Compound	Space group	Case	Theory	Remark	Result
gaseous W(vinyl)F5	-	name: pentafluoro(vinyl)tungsten	G0W0@ωB97X-D3(BJ)//ωB97X-D3(BJ)	not checked against measurements	vertical ionization energy from occupied level 7 (counted from the HOMO, degenerate levels as one) 15.8 eV; vertical ionization energy from occupied level 8 (counted from the HOMO, degenerate levels as one) 16.3 eV; vertical ionization energy from occupied level 9 (counted from the HOMO, degenerate levels as one) 16.5 eV; vertical ionization energy from occupied level 10 (counted from the HOMO, degenerate levels as one) 17.3 eV; vertical ionization energy from occupied level 11 (counted from the HOMO, degenerate levels as one) 17.6 eV; vertical ionization energy from occupied level 12 (counted from the HOMO, degenerate levels as one) 18.2 eV
β-Ga2O3	C2/m	Ca on Ga's site next to In on Ga's site, charge 0, spin 1/2, on the Ga site with 6 O at a mean 2.00 Å and the Ga site with 6 O at a mean 2.00 Å, about C1 symmetry	r2SCAN on HSE06 geometries	-	total spin population on the Ca atoms 0.00 electrons; total spin population on the Ga atoms -0.02 electrons; total spin population on the In atoms 0.00 electrons; total spin population on the O atoms 1.02 electrons
reaction Al(CH₃)₂Cl* → Al(CH₃)Cl* + CH₃* on Al/Ni-terminated NiAl(110) precovered with 8.5 CO per nm²	-	slab cell with a surface area of 0.94 nm²	harmonic transition-state theory on RPBE//rev-vdW-DF2	the barrier may be too high, as the path starts above the reactants' lowest state; may be too fast, as any rise to the separated fragments isn't counted; the reactant is unbound in this method, so this means little	log10 of the rate constant of the forward reaction in s⁻¹ at 200 °C 2.0; log10 of the rate constant of the forward reaction in s⁻¹ at 300 °C 3.8; log10 of the rate constant of the forward reaction in s⁻¹ at 400 °C 5.1
gaseous NiH(iPr-amd)	-	name: (N,N'-diisopropylacetamidinato)hydridonickel	ωB97M-V//ωB97X-D3(BJ)	not checked against measurements; spin-contaminated	IP_vert 7.53 eV
hydroxylated α-cristobalite SiO₂(101) (single silanols, 4.9 OH/nm²)	-	band of the O-H stretch of OH bonded to Hf and Si (one mode per cell) at the reacting site after the step O-HfCl3* + O → O-HfOCl2* + Cl (earlier: HfCl4 binds at O-H and loses Cl as HCl), 1.6 nm² per periodic cell	r2SCAN+rVV10	the product may have lower forms	bond length averaged over the stretching bonds 0.969 Å; Cartesian force constant of the bonded pair projected onto the bond axis 46.6 eV/Å²
C on O's site near the interface of amorphous SiO2 on amorphous InGaZnO4	-	1.2 Å into the amorphous SiO2 from interface 1	TASK	one site in one model; a metastable level in HSE06; the same calculation in HSE06 missed its lab check	(+1/0) charge transition level above the VBM of amorphous InGaZnO₄ 1.06 eV; (0/-1) charge transition level above the VBM of amorphous InGaZnO₄ 1.91 eV
a-InZnO (In:Zn = 1:2)	-	O atom (bonded to 1 In and 3 Zn; 2.65 Å from the defect) at an O vacancy holding one H (charge -1; as H on metal; the missing O was bonded to 5 Zn; nearest metals Zn at 1.8 Å, Zn at 1.9 Å, Zn at 2.1 Å, Zn at 2.2 Å and Zn at 2.3 Å)	r2SCAN	not checked against measurements; a learned potential made the glass; it may ionize in a larger cell; metals trap two of the electrons, and in HSE06 such forms are almost never as stable as charge +1; without the cell's charged background, about 0.2 eV higher per unit of positive charge; with the core hole its sign may differ	initial-state ΔBE(O 1s) vs. the O mean in the defect-free film -0.03 eV; initial-state O 1s core-level binding energy shift relative to the same atom in the defect-free structure 0.17 eV
interstitial O near the interface of amorphous ZrO2 on amorphous SiO2	-	0.6 Å into the amorphous ZrO2 from interface 1, bonded to 2 O at charge +2, bonded to 2 Si + 1 Zr at charge -2	r2SCAN	one site in one model; a metastable level in HSE06; includes a wider rearrangement of the stack; the defect moves or rebonds away from this site; not converged with the cell's size; its depth differs with its charge; the same calculation in HSE06 missed its lab check	(0/-1) charge transition level above the VBM of amorphous ZrO₂ 1.30 eV
ring-opening step cyclo[C(CH)CHCHCHCH]* -> CHCHCHCHCCH* on the Ir(100) surface	-	-	r2SCAN+rVV10//rev-vdW-DF2	not checked against measurements	reaction energy with each species adsorbed separately -0.49 eV
zinc-blende GaAs	F4̄3m	arsenic–silicon complex (As_Ga–Si_Ga), charge +1, atom: As with 4 As at 2.53 to 2.73 Å, part of the defect	PBEsol ΔSCF on r2SCAN geometries	such values missed their lab check; one k-point can split like atoms by about 0.3 eV; less sure, as charge may have moved towards the hole	As 3d core-level binding energy shift from the defect-free crystal 0.92 eV
diffusion of the pair of substitutional Ti and a vacancy on Al sites along the Σ5 (310)[001] symmetric tilt grain boundary in CsCl-type RhAl	-	-	r2SCAN	not checked against measurements	defect formation energy at the boundary minus that of the same defect in bulk RhAl -0.82 eV
(CH₃)₃CNH₂* → CH₃C(CH₂)(CH₃)NH₂* + H* on acac-precovered Rh(111) (1.9 acac/nm²)	-	1.57 nm² cell, acac: acetylacetonate	optB88-vdW//rev-vdW-DF2	the same calculation in rev-vdW-DF2 missed its lab check on clean surfaces' barriers	barrier height from the adsorbed reactant to the transition state 0.77 eV
C-type Y₂O₃	-	hydrogen–hydrogen complex (Hᵢ–Hᵢ), charge -1, spin 1/2, about C3 symmetry, nucleus: Y with 6 O at 2.29 Å and 1 H at 2.49 Å, 2.49 Å from the atom with the most spin	PBEsol on HSE06 geometries	this charge is never the stable one	atomic spin population (Voronoi partitioning) 0.004 electrons
a-GaZnO (Ga:Zn = 1:5)	-	Ga atom (bonded to 4 O; 2.96 Å from the defect) at interstitial H (charge -1; as H on metal; nearest metals Zn at 1.6 Å, Ga at 2.6 Å, Zn at 2.7 Å, Zn at 3.0 Å and Ga at 3.0 Å)	HSE06 on r2SCAN geometries	such values missed their lab check; a learned potential made the glass; usually not the lowest form at this charge; includes a lasting rearrangement of the glass; the sign means little, as η is near 1	C_Q(⁷¹Ga) 11.9 MHz
diamond-cubic Ge	-	interstitial titanium (Tiᵢ), at the measured lattice, charge +1, spin 3/2, about Td symmetry, nucleus: Ti with 10 Ge at 2.57 to 2.88 Å, part of the defect and with the most spin	HSE06	-	atomic spin population (Voronoi partitioning) 1.886 electrons; s-projected spin magnetization within the atom's PAW sphere 0.015 electrons; p-projected spin magnetization within the atom's PAW sphere 0.017 electrons; N_d↑ − N_d↓ in the atom's PAW sphere 1.569 electrons
gas-phase abstraction Ni(Me-amd)2 + CH3 → Ni(CH3NC(CH3)NCH2)(Me-amd) + CH4	-	Me-amd: N,N'-dimethylacetamidinate	transition-state theory with Eckart tunneling on ωB97M-V//ωB97X-D3(BJ)	not checked against measurements	log₁₀[k_∞(100 °C)/(cm³ molec⁻¹ s⁻¹)] -17.0; log₁₀[k_∞(200 °C)/(cm³ molec⁻¹ s⁻¹)] -16.2; log₁₀[k_∞(300 °C)/(cm³ molec⁻¹ s⁻¹)] -15.6; log₁₀[k_∞(400 °C)/(cm³ molec⁻¹ s⁻¹)] -15.1
non-crystalline Si₂N₂O with 1.7 NH₂, 3.4 OH and 3.4 NH terminations per nm²	-	Ga atom (bonded to 3 C, and to O of the surface) of intact adsorbed GaMe3, areal coverage of 0.85 per square nanometer	HSE06 ΔSCF on r2SCAN+rVV10 geometries	not checked against measurements; one small patch, and a learned potential made the glass; the surface is metastable, as it has a lower form	Ga 2p3/2 binding energy minus that of Ga bonded to 3 C in gaseous trimethylgallium -1.88 eV
HfZrO₄	Pc	rhodium substituting for hafnium (Rh_Hf), total spin moment of 1 μB in the -2 charge state and 0 μB in the -3 charge state, with a metastable structure in the -3 charge state	r2SCAN	a lower electronic state was found; the host also self-traps holes; such values missed their lab check	spectral width of the emission at T = 0 K (h⁺ capture, initial q = -3) 0.48 eV
an O vacancy holding one H in amorphous In-Ti oxide (In:Ti = 5:1)	-	charge -1, with H bonded to In at 1.86 Å, In at 1.90 Å, and 2.48 Å from the nearest O	r2SCAN	a learned potential made the glass; this method's wavenumbers just missed their lab check	highest hydrogen mode frequency, harmonic 1519 cm^-1; Bader charge of H -0.49 e
Ga at the Σ9 (221)[1-10] symmetric tilt grain boundary in bcc Mo	-	substituting on the most compressed Mo site, one solute atom per 0.89 nm²	r2SCAN	this method missed its lab check	solute binding energy relative to a substitutional site in bulk Mo, negative if bound -0.99 eV
HfF₄(100) surface	-	ligand transfer F* + SiCl3(CH3) → Cl* + SiFCl2(CH3), which hands Cl to a top Hf atom (originally bonded to 6 F), 1.52 nm² slab cell	HSE06-D3(BJ)//r2SCAN+rVV10	r2SCAN+rVV10 missed its lab check on barriers	E_a from the adsorbed state 0.85 eV; energy of the transition state relative to the isolated reactants 0.13 eV; E_a,rev (from the adsorbed products) 0.91 eV
HfO2	Pca21	Si on Hf's site next to Si on Hf's site, charge +1, spin 1/2, about C1 symmetry, nucleus: Hf with 7 O at 2.03 to 2.29 Å, 3.71 Å from the atom with the most spin	DD-PBE0 on HSE06 geometries	a lower, rearranged state exists; the electron may be partly the host's own; the isotropic part lacks core polarization	isotropic hyperfine coupling constant of ¹⁷⁷Hf -4.29 MHz; ¹⁷⁷Hf anisotropic hyperfine parameter b (A∥ = a + 2b) -0.11 MHz
AlP	F4̄3m	Cu substituting for Al at the Al core of a 30° Shockley partial, Burgers vector 1/6⟨112⟩, line along ⟨110⟩, glide plane (111), core structure: glide set, with its core atoms paired along the line, one defect per 15.5 Å of line	r2SCAN	this method missed its lab check in Si	E_b to the dislocation, attraction positive, E_F − E_VBM = 55% of E_g, q = 0 at the core and -1 in the bulk 1.87 eV; dislocation binding energy of the defect with charge 0, positive if attractive 2.39 eV
O vacancy with added 2 H near the interface of SiO2 on the polar faces of 4H-SiC	-	3.1 Å into a-SiO₂ from interface 1, SiO₂/4H-SiC(0001) (Si face)	r2SCAN	one site in one model; its depth differs with its charge; not checked against measurements	total energy gain from adding 2 free H atoms, charge state 0 throughout 6.06 eV; binding energy (positive if bound) relative to 2 free H atoms (Fermi level at mid-gap of 4H-SiC) 6.06 eV; binding energy (positive if bound) relative to 2 free H atoms (Fermi level at the CBM of 4H-SiC) 6.06 eV